CuSn2GaO4 (space group No. 12), +3% strain applied along the [001] axis
functional: HSE06
theoretical lowest direct bandgap: 2.506 eV
elastic strain energy: 6.287 meV atom⁻¹
uniaxial normal stress (compression negative): 4.611 GPa

Ba4Se3Te (space group I4/mmm), -0.5% uniaxial strain along [110]
functional: r2SCAN
theoretical lowest direct bandgap: 2.224 eV

ordered In0.2Al0.8Sb (space group No. 119), under biaxial strain of -2.4% in the (001) plane, other dimensions fixed
functional: r2SCAN
theoretical lowest direct bandgap: 1.353 eV

CsLiI2 (space group P4/nmm), +3% uniaxial strain along [001]
functional: r2SCAN
theoretical lowest direct bandgap: 4.496 eV

SnSi3 (space group P3m1)
functional: evGW@r2SCAN
theoretical lowest direct bandgap: 0.850 eV

BaCaAuAs (space group F-43m)
functional: HSE06
theoretical lowest direct bandgap: 1.254 eV

ordered In0.25Ga0.5Al0.25Sb (space group No. 38), (100) biaxial strain, ε = -2%
functional: HSE06
theoretical lowest direct bandgap: 0.787 eV
elastic strain energy: 8.831 meV atom⁻¹
half-trace of the in-plane stress tensor (compression negative): -2.342 GPa

AgGaTe2 (space group I-42d)
functional: LDA
theoretical lowest direct bandgap: 0.155 eV
observed: band gap 1.32 eV (chalcopyrite, 300 K)

normal spinel Mg2SnO4
functional: r2SCAN
theoretical lowest direct bandgap: 2.704 eV

LaLuCu2O2Se2 (space group No. 99), under biaxial strain of +2% in the (100) plane, other dimensions fixed
functional: r2SCANh
theoretical lowest direct bandgap: 1.933 eV

Li3BrICl (space group No. 9), (100) biaxial strain, ε = +0.75%
functional: r2SCANh
theoretical lowest direct bandgap: 5.647 eV

Sr2ScTaO6 (space group No. 87)
functional: HSE06
theoretical lowest direct bandgap: 5.093 eV

Cu2SiSe3 (space group No. 44)
functional: HSE06
remark: doubtful
theoretical lowest direct bandgap: 0.650 eV

AlBAsSb (space group No. 25)
functional: HSE12
remark: doubtful
theoretical lowest direct bandgap: 0.427 eV

Sr2Ca2As2S (space group No. 139)
functional: DD-RSH-CAM
theoretical lowest direct bandgap: 1.544 eV

BaLuF5 (space group No. 123)
functional: B1WC
theoretical lowest direct bandgap: 8.381 eV